Calculated properties

GGA-PBEsol gives InGaSe3 [R32] (in the InGaS3 lattice) a calculated band gap of 0.00 eV.